compound	space group	method	enthalpy of mixing ΔH_mix from the P4mm end members RbNaMg2As2 and RbNaZn2As2 [meV atom⁻¹]
Rb2Na2Mg3ZnAs4	No. 42	BLYP	-5.735